DFT results

Formula; System; Method; Remark; Result
α-cristobalite SiO₂(101) with 4.9 OCH₃ per 100 Å²; etch step (*O)3Si(OCH3) + HF(g) + HF(g) → (*O)2SiF(OCH3) + *OH + HF(g) (HF breaking the Si-O back bond, with a second HF as the proton's relay), 1.63 nm² cell; r2SCAN+rVV10; this method missed its lab check on barriers; "activation barrier (from the adsorbed state) 1.15 eV; transition-state energy (relative to the separated reactants) 0.10 eV; reverse barrier (from the adsorbed products) 0.25 eV"
Al-substituted bare GaN(101̄0) (single Al, nearest same-type top-layer site not bonded to the reaction site); "reaction Ga(CH3)3(g) → Ga(CH3)2* + CH3* (dissociative adsorption; Ga(CH3)2 goes to the N atom and CH3 to the Ga atom) at two bonded surface atoms (bare Ga and bare N), 1.32 nm² cell"; rev-vdW-DF2//r2SCAN+rVV10; not checked against measurements; "adsorption energy before reaction (negative if bound) -1.37 eV; reaction energy (from the separated reactants to the product) -2.29 eV"
In-Ga-O in the amorphous phase (In:Ga at. ratio 2:1); "Ga atom (bonded to 4 O; 2.96 Å from the defect) at an O vacancy holding two H (charge 0; as two H on metals; the missing O was bonded to 2 In and 2 Ga; nearest metals Ga at 2.0 Å, Ga at 2.0 Å, In at 2.6 Å, In at 2.6 Å and Ga at 3.5 Å)"; LAK on r2SCAN geometries; "such values missed their lab check; a learned potential made the glass"; quadrupole coupling C_Q of ⁷¹Ga 23.3 MHz
otherwise H-covered Si(110); reaction PH3(g) → PH2* + H* (dissociative adsorption) at two top atoms that face each other across a trough (bare Si and bare Si), 1.25 nm² cell; RPBE//r2SCAN+rVV10; not checked against measurements; "adsorption energy before reaction (negative if bound) -0.50 eV; reaction energy (from the separated reactants to the product) -1.97 eV"